## Ruddlesden-Popper Ba2ZrO4 (space group I4/mmm), As substituting for O (next to 2 Zr), 1 in 20
HSE results
net magnetic moment of the simulation cell (spin only): 1 Bohr magnetons
maximum spin magnetic moment on a single atom: 0.470 Bohr magnetons

## PdNiSn, (010) film, about 9 Å thick (on the ordered crystal's own axes), with Cu for the outermost Pd
HSE results
work function Φ: 4.37 eV

## Ca₂TiPt₃Si₄ (space group P4̄m2), neutral silicon vacancy (VSi) (site 2 of 3), 40-atom supercell, elemental reference states
TPSS results
remark: doubtful: it includes the strain energy of another functional's geometry
E_form: 1.38 eV

## Ba₈SrPt₄ (space group P1̄)
optPBE-vdW results
D(E) averaged from about 0.4 eV below to about 0.4 eV above EF: 0.689 states/eV per atom

## MgZr₂ (space group C2/m), sodium incorporated on the zirconium sublattice (NaZr), site fraction 1/24
r²SCAN results
a: 5.601 Å
length of lattice vector b: 3.223 Å
cell parameter along the c axis: 8.044 Å
average distance from the dopant site to its 12 nearest neighbors: 3.238 Å
volume change per atom: 0.099 %

## Al₂InGa₃PAs₅ (space group R3)
r2SCANh results
remark: doubtful: it includes the strain energy of another functional's geometry
ΔH_mix relative to In₃Ga₃PAs₅ (R3) and Al₃Ga₃PAs₅ (R3): -0.744 meV per atom

## In₃Al₂NP₄ (space group Cm)
GGA-PBEsol results
V/N: 20.9 A^3/atom

## V₃C (space group Pnma), (010) face, slab thickness = 16.4 Å
HSE results
work function Φ: 3.96 eV

## Cr3Si-type Mo₃Pt, silver incorporated on the platinum sublattice (AgPt), site fraction 1/8
DFT-LDA results
D(E) averaged from about 0.4 eV below to about 0.4 eV above EF: 0.976 states/eV per atom

## TiCu2 (space group P6/mmm)
r2SCAN+D3(BJ)-ATM results
D(E) averaged from about 0.2 eV below to about 0.2 eV above EF: 0.641 states/eV per atom
average band velocity magnitude at EF: 4.389 10⁵ m/s

## HfNb₂WC₄ (space group Cm)
r²SCAN results
D(E) averaged from about 0.4 eV below to about 0.4 eV above EF: 0.325 states/eV per atom
Hill shear modulus: 210.8 GPa
Young's modulus E in the Hill approximation: 515.9 GPa
ν_VRH: 0.224
longitudinal sound velocity vl (polycrystalline): 7.339 km/s
shear sound speed (polycrystalline): 4.380 km/s

## AgZn2InS4 (space group I-42m), Cu substituting for Zn, 1 in 10
r²SCAN results
net magnetic moment of the simulation cell (spin only): 1 Bohr magnetons
maximum spin magnetic moment on a single atom: 0.336 Bohr magnetons

## Zr3C2N (space group P-3m1), (10-10) surface, 8.5 Å film
HSE results
work function Φ: 4.18 eV

## Y₆PdCu₅ (space group Cmmm), (010) face, slab thickness = 14.6 Å
r²SCAN results
calculated band-gap energy: 0.00 eV

## ZrTi₂Ir₂RhIn₃ (space group Amm2)
GGA-PBEsol results
remark: doubtful: the average over energy may be far from the value at the Fermi level itself, and can even change the other way
D(E) averaged from about 0.4 eV below to about 0.4 eV above EF: 0.583 states/eV per atom

## Hf3Ru2Pd, (101) film, about 12 Å thick ({310} on the underlying cubic axes), with Co for the outermost Ru
HSE results
calculated band-gap energy: 0.00 eV

## Sc₂Au₂Zn₃ (space group C2/m), neutral scandium vacancy (VSc), 28 atoms per supercell
HSE results
D(E) averaged from about 0.4 eV below to about 0.4 eV above EF: 0.425 states/eV per atom

## NiCu₂Zn₃ (space group P4/mmm), (110) face, slab thickness = 3.7 Å
GGA-PBEsol results
remark: doubtful
D(E) averaged from about 0.2 eV below to about 0.2 eV above EF: 0.451 states/eV per atom

## CaRhAsF (space group P4/nmm), neutral As vacancy, 32-atom cell, from the pure elements
SevenNet-l3i5 (machine-learned potential) results
E_form: 1.19 eV

## Pd₃Nb₆S₁₆Br₂ (space group Cm), closely spaced impurity pair
PET-OMat-S (machine-learned potential) results
remark: doubtful: it includes the strain energy of another functional's geometry
pair interaction energy (negative = attractive): -0.119 eV

## GeSi₁₁ (space group R3)
vdW-DF3-opt2 results
calculated largest gap near EF: 0.407 eV
calculated electronic gap between occupied and empty levels: 0.407 eV

## Mg₂La (space group P6₃/mmc), neutral lanthanum-on-magnesium antisite defect (LaMg) (site 2 of 2), 36-site supercell, μ_La at the La-rich limit
r²SCAN results
E_form: 0.34 eV

## Ir₃Rh₅ (space group P4/mmm)
HSE results
calculated band-gap energy: 0.00 eV

## Nb₅Mo (space group Cmmm), (010) face, slab thickness = 6.8 Å
DFT-LDA results
work function Φ: 4.37 eV